clean (0001) surface of ruthenium, reaction HfCp(NMe2)3 → C11H22HfN3* + H* (by C-H scission; HfCp(NMe2)3 = (cyclopentadienyl)tris(dimethylamido)hafnium) at a full inhibitor layer of methanesulfonic acid (bound by MeSO3H → CH3SO3* + ½ H2; 5.7 per nm²), less one molecule per cell,, surface cell area 1.57 nm² by r2SCAN+rVV10 (remark: the inhibitors move aside, over an unknown barrier) => Bader charge of the reacting C atom at the transition state 0.60 e, Bader charge of the reacting H atom at the transition state -0.14 e